DFT results

ferroelectric LiNbO3 (R3c), gap: HSE06, wavelength: 1550, pitch: 697, height: 775; r2SCAN with the gap of HSE06, with independent particles; real part of the film's complex refractive index at 1550 nm: 2.17; film k at 1550 nm: 0.00